DFT results

hafnium dioxide in No. 29, Ta_{Hf}-Zr_{Hf} pair, charge 0, spin 1/2, about C1 symmetry, nucleus: Ta with 7 O at 2.02 to 2.26 Å, part of the defect and with the most spin; HSE06 (remark: the electron may be partly the host's own); Voronoi spin population of the atom 0.703 electrons; PAW-sphere s spin population of the atom 0.080 electrons; PAW-sphere p spin population of the atom 0.002 electrons; d-orbital spin population in the atom's PAW sphere 0.695 electrons; f-projected spin magnetization within the atom's PAW sphere 0.001 electrons
4H-carborundum, Be_{Si}-F_{C} pair, 4H polytype, charge 0, spin 1/2, on the hexagonal site of Si and the quasi-cubic site of C, about C1 symmetry, nucleus: Si with 3 C at 1.85 to 1.86 Å, with the most spin; HSE06 (remark: this charge is never the stable one); Voronoi spin population of the atom 0.440 electrons; PAW-sphere s spin population of the atom 0.036 electrons; PAW-sphere p spin population of the atom 0.187 electrons; d-orbital spin population in the atom's PAW sphere 0.001 electrons
diamond cubic Si in Fd-3m, Au on Si's site next to Sb on Si's site, charge +1, spin 1/2, about Cs symmetry, nucleus: Au with 3 Si at 2.41 to 2.42 Å and 1 Sb at 2.61 Å, part of the defect, 2.42 Å from the atom with the most spin; DD-PBE0 on HSE06 geometries (remark: the ground state is unsure); Voronoi spin population of the atom 0.158 electrons